Computed values

We ran GGA-PBEsol on perovskite MnRbF3 (space group Pm-3m) (-2% (001) biaxial strain) (remark: doubtful) and found that its direction-averaged hole mass m_h (harmonic mean) is 2.653 mₑ.
When CuPt-ordered InAlP2 (space group R3m) (-3.6% biaxial strain in the (0001) plane, other dimensions held) is calculated with PW91, the direction-averaged hole mass m_h (harmonic mean) is 0.286 mₑ.
We ran GGA-PBEsol on monoclinic Zn5Mg3O8 (space group Cm) (-0.5% strain applied along the [100] axis) and found that its direction-averaged hole mass m_h (harmonic mean) is 0.704 mₑ, its E_strain is 0.132 meV per atom and its uniaxial stress (tension positive) is -0.586 GPa.
When BaSrZr2O6 (space group Pmm2) is calculated with vdW-DF (remark: doubtful), the direction-averaged hole mass m_h (harmonic mean) is 1.619 mₑ.
We ran GGA-PBEsol on rhombohedral NaAsF6 (space group R-3) and found that its direction-averaged hole mass m_h (harmonic mean) is 4.258 mₑ.
When monoclinic Li7NaO4 (space group Cm) (+0.5% (010) biaxial strain) is calculated with revTPSS (remark: doubtful), the direction-averaged hole mass m_h (harmonic mean) is 2.362 mₑ.
We ran GGA-PBE on monoclinic TaSbO5 (space group Pm) (remark: doubtful) and found that its direction-averaged hole mass m_h (harmonic mean) is 2.543 mₑ.
When trigonal TiSiC2 (space group P3m1) is calculated with DFT-LDA, the direction-averaged hole mass m_h (harmonic mean) is 0.771 mₑ.
When orthorhombic AlB7N8 (space group Pmm2) (2 GPa) is calculated with DFT-LDA, the direction-averaged hole mass m_h (harmonic mean) is 1.223 mₑ.
When cubic Ti2BiKO6 (space group Fm-3m) (2 GPa) is calculated with GGA-PBE (remark: doubtful), the direction-averaged hole mass m_h (harmonic mean) is 1.428 mₑ.
We ran PW91 on a two-dimensional crystal of Bi2PbSe4 (+3% in-plane uniaxial strain perpendicular to the shortest lattice vector) and found that its direction-averaged hole mass m_h (harmonic mean) is 0.717 mₑ.
When Zn2SnSiO6 (space group R3) (+3% biaxial strain in the (11-20) plane) is calculated with GLLB-SC (remark: doubtful), the direction-averaged hole mass m_h (harmonic mean) is 3.091 mₑ.
When SnSi2O6 (space group C2) (on the lattice of TiSi2O6) is calculated with PBE+SOC, the direction-averaged hole mass m_h (harmonic mean) is 2.984 mₑ.
When tetragonal Li4AsH (space group I41/a) is calculated with PW91, the direction-averaged hole mass m_h (harmonic mean) is 0.951 mₑ.
When a two-dimensional crystal of ZnCd3I8 is calculated with DFT-LDA, the direction-averaged hole mass m_h (harmonic mean) is 0.508 mₑ.
When Ba4Cu2O3S3 (space group Cm) is calculated with r2SCAN+D4 (remark: doubtful: the gap is so narrow that the bands may be inverted), the direction-averaged hole mass m_h (harmonic mean) is 0.230 mₑ.
When orthorhombic NbCu2KSe4 (space group Ama2) (2 GPa) is calculated with SCAN (remark: doubtful), the direction-averaged hole mass m_h (harmonic mean) is 0.981 mₑ.
We ran PW91 on hexagonal GeSiO4 (space group P-6m2) (remark: doubtful) and found that its direction-averaged hole mass m_h (harmonic mean) is 2.453 mₑ.
When a sheet of GeSb2S2Te2 (+1.6% biaxial strain in its plane) is calculated with rVV10, the direction-averaged hole mass m_h (harmonic mean) is 1.472 mₑ, the E_strain is 3.710 meV per atom and the mean in-plane stress (σ_xx + σ_yy)/2 (negative in compression) is 1.718 N/m.
We ran GGA-PBEsol on tetragonal SnZrPb2O6 (space group P4/mmm) (remark: doubtful) and found that its direction-averaged hole mass m_h (harmonic mean) is 1.614 mₑ.
We ran PBEsol+U on orthorhombic HfGeSi2O8 (space group Immm) (in the unit cell of HfSnSi2O8) and found that its direction-averaged hole mass m_h (harmonic mean) is 1.580 mₑ.
When tetragonal YMgKN2 (space group P-4m2) is calculated with GGA-PBEsol, the direction-averaged hole mass m_h (harmonic mean) is 2.391 mₑ, the Hill-averaged shear modulus G_H is 17.85 GPa, the Young's modulus E in the Hill approximation is 46.78 GPa, the stiffness matrix element C11 is 102.2 GPa and the stiffness matrix element C12 is 62.28 GPa.
When rhombohedral Ga4InN5 (space group R3m) (+1.5% (0001) biaxial strain) is calculated with DFT-LDA, the direction-averaged hole mass m_h (harmonic mean) is 0.425 mₑ, the E_strain is 6.273 meV per atom and the average of the two in-plane principal stresses (tension taken as positive) is 5.706 GPa.
When orthorhombic Mo3WS8 (space group Cmcm) is calculated with rev-vdW-DF2, the direction-averaged hole mass m_h (harmonic mean) is 0.736 mₑ, the Hill-averaged shear modulus G_H is 42.90 GPa, the Young's modulus E in the Hill approximation is 105.0 GPa, the maximum phonon frequency at Γ (simulation cell) is 462.2 cm-1, the energy difference ΔE with respect to the Pmm2 ordered configuration is -0.408 meV per atom and the ν_H is 0.224.